First-principles data

formula; symmetry; case; functional; remark; net spin moment of the cell [μB]; largest spin moment on one atom [μB]
Zr3Al2Zn3N8; No. 8; neutral Zr vacancy defect (site 2 of 2), 32 atoms/cell; DFT-HSE06; -; 4; 0.750
post-perovskite CoNaF3; -; O substitutional on F (site 1 of 2), site fraction 1/18; r²SCAN+rVV10; -; 19; 2.804
CdAg4Ge2S7; No. 9; As substitutional on S (site 2 of 7), site fraction 1/14; r²SCAN+D3(BJ)-ATM; -; 1; 0.283
ScAlO3 perovskite; Pnma; Sn substituting for Sc, 1 in 8; BEEF-vdW; -; 0.998; 0.386
PtCs3H5; No. 127; Au substitutional on Pt, site fraction 1/4; DFT-r2SCAN; -; 0.999; 0.061
Pb8S3SeTe4; No. 166; neutral Te vacancy defect (site 2 of 2), 32 atoms/cell; DFT-r2SCAN; -; 0.000; 0.000
YVO4; I41/amd; Pt substituting for Y, 1 in 6; DFT-PBEsol; -; 1; 0.426
SnMn3C; No. 221; Cl substitutional on C, site fraction 1/7; HSE03; -; 65.4; 3.054
TaFeSr2O6; No. 225; neutral H interstitial, 30 atoms/cell; MS0; not the ground state; 14; 4.155
Al2Ga3B3P8; No. 16; Ge substitutional on Ga (site 2 of 2), site fraction 1/6; HSE03; doubtful; 0.000; 0.000
MoSSe; No. 156; Fe substitutional on Mo (next to 3 S and 3 Se), site fraction 1/12; rev-vdW-DF2; -; 2; 1.739
Cd2Zn2SeTe3; P3m1; Bi substituting for Te (site 2 of 3), 1 in 12; HSEsol; doubtful; 0.000; 0.000
GaNaK2I4; No. 10; neutral I vacancy defect (next to 2 Ga, 3 K and 1 Na), 32 atoms/cell; DFT-r2SCAN; -; 1; 0.227
ZnFePO5; P-1; neutral Fe interstitial, 32-atom cell; vdW-DF-cx; doubtful: the moment doesn't fit the electron count, so bands are partly filled on this k-mesh; 4.196; 3.717
Al4VO7; No. 63; Ti substitutional on vanadium, site fraction 1/4; DFT-PBEsol; -; 10.97; 2.298
BiVO4; C2; Pb substituting for Bi, 1 in 4; DFT-r2SCAN; -; 1; 0.166